At the PET-OMat-S (machine-learned potential) level, orthorhombic CoIr2Mo [Ama2] shows a ΔHf of -0.3 eV per atom. According to DFT-r2SCAN, tetragonal SnCdN2 [I-42d] has a mean atomic volume of 16 Å³/atom.